Within LDA, an isolated sheet of Hf₃S₅Te (No. 157) (4-layer-thick film) is found to have a harmonic average of the effective mass of holes over crystal directions of 0.221 m_0.